Calculated properties

OH-terminated α-cristobalite SiO₂(101), 4.9 single SiOH/nm², reaction O-WCl4* + H2S → O-WCl3(SH)* + HCl (co-reactant's ligand exchange; following O-H* + WCl5 → O-WCl4* + HCl; the grafted W is bonded to one O and one OH of the surface), lateral cell area of 1.63 nm²
functional: transition-state theory on r2SCAN+rVV10
remark: this method missed its lab check on barriers; the products lie above the transition state; the saddle may be that of another motion
log10 k_ads→TS (k in s⁻¹) at 400 °C: 7.7

monoclinic HfO₂(001) bearing 7.6 bridging OH per nm² (hydroxylated), reaction O-H* + (O)2GaMe* → (O)3Ga* + CH4 (later ligand exchange; following O-H* + GaMe3 → O-GaMe2* + CH4 and then O-H* + O-GaMe2* → (O)2GaMe* + CH4; the grafted Ga is bonded to three O of the surface), lateral cell size 1.06 nm²
functional: transition-state theory on rev-vdW-DF2//r2SCAN+rVV10
remark: r2SCAN+rVV10 missed its lab check on barriers; a higher saddle may lie on the way; may be largely strain
decadic logarithm of the unimolecular rate constant in s⁻¹ for barrier crossing at 100 °C: -16.4
decadic logarithm of the unimolecular rate constant in s⁻¹ for barrier crossing at 200 °C: -10.2
decadic logarithm of the unimolecular rate constant in s⁻¹ for barrier crossing at 300 °C: -6.2
decadic logarithm of the unimolecular rate constant in s⁻¹ for barrier crossing at 400 °C: -3.4

biaxially strained (+1.5%) clean Si(001)-(2×1), reaction C (second layer) + Si (top layer) → C (top layer) + Si (second layer) (direct exchange between the top two layers; the two bonded atoms swap places directly, with no adatom or vacancy to help), lateral cell area of 2.44 nm²
functional: transition-state theory on rev-vdW-DF2//r2SCAN+rVV10
remark: not checked against measurements; the reference surface relaxed to a lower form
common logarithm of the reaction rate constant over the barrier (s⁻¹) at T = 400 °C: 1.7
common logarithm of the reaction rate constant over the barrier (s⁻¹) at T = 600 °C: 4.4
common logarithm of the reaction rate constant over the barrier (s⁻¹) at T = 800 °C: 6.1
common logarithm of the reaction rate constant over the barrier (s⁻¹) at T = 1000 °C: 7.2

otherwise clean Ge(111)2×2 with adatoms, reaction CH3* + H* → CH4(g) (recombinative desorption) at an adatom and the nearest rest atom (Ge-CH3 and Ge-H), lateral cell area of 1.66 nm²
functional: transition-state theory on r2SCAN+rVV10
remark: this method missed its lab check on barriers
common logarithm of the reaction rate constant over the barrier (s⁻¹) at T = 300 °C: -6.4
common logarithm of the reaction rate constant over the barrier (s⁻¹) at T = 400 °C: -3.5
common logarithm of the reaction rate constant over the barrier (s⁻¹) at T = 500 °C: -1.3

hydroxylated β-Ga₂O₃(010) surface (5.8 terminal OH nm⁻², 5.8 bridging OH nm⁻²), reaction O-H* + O-GaCl2* → (O)2GaCl* + HCl (later ligand exchange; following O-H* + GaCl3 → O-GaCl2* + HCl; the grafted Ga is bonded to one O and two OH of the surface), lateral cell area of 1.37 nm²
functional: transition-state theory on rev-vdW-DF2//r2SCAN+rVV10
remark: r2SCAN+rVV10 missed its lab check on barriers; a lower path may exist; the products lie above the transition state; the saddle may be that of another motion
common logarithm of the reaction rate constant over the barrier (s⁻¹) at T = 100 °C: -2.8
common logarithm of the reaction rate constant over the barrier (s⁻¹) at T = 200 °C: 0.7
common logarithm of the reaction rate constant over the barrier (s⁻¹) at T = 300 °C: 3.0
common logarithm of the reaction rate constant over the barrier (s⁻¹) at T = 400 °C: 4.5

hydroxylated α-Al₂O₃ (0001) with a bridging OH density of 15.3 nm⁻², reaction O-H* + Si3H8 → O-SiH2(SiH3)* + SiH4 (first ligand exchange), lateral cell size 1.37 nm²
functional: transition-state theory on HSE06-D3(BJ)//r2SCAN+rVV10
remark: r2SCAN+rVV10 missed its lab check on barriers; this method's largest rise lies between other states
log10 surface reaction rate constant (s⁻¹, from the adsorbed state, 300 °C): -0.1
log10 surface reaction rate constant (s⁻¹, from the adsorbed state, 400 °C): 1.7

fluorinated monoclinic ZrO2(-111), with 18.0 F per nm², ligand transfer F* + AlH(CH3)2 → H* + AlF(CH3)2, which hands H to a top Zr atom (originally bonded to 5 F and 3 O), 1.33 nm² cell
functional: transition-state theory on r2SCAN+rVV10
remark: this method missed its lab check on barriers; a higher saddle may lie on the way; a lower path may exist; the products lie above the transition state; the saddle may be that of another motion; the starting site has a lower form; the surface is metastable, as it has a lower form
log10 k_ads→TS (s⁻¹) at 150 °C, adsorbed state as reactant: 2.6
log10 k_ads→TS (s⁻¹) at 250 °C, adsorbed state as reactant: 4.5
log10 k_ads→TS (s⁻¹) at 350 °C, adsorbed state as reactant: 5.7

bare wurtzite ZnO(10-10), reaction WF5* → WF4* + F* (further dissociation; following WF6 → WF5* + F*; the grafted W is bonded to one O of the surface), 1.34 nm² cell
functional: transition-state theory on ωB97M-V//r2SCAN+rVV10
remark: not checked against measurements
log10[k(100 °C)/s⁻¹], starting from an intermediate: 6.4
log10[k(200 °C)/s⁻¹], starting from an intermediate: 7.9
log10[k(300 °C)/s⁻¹], starting from an intermediate: 8.9
log10[k(400 °C)/s⁻¹], starting from an intermediate: 9.6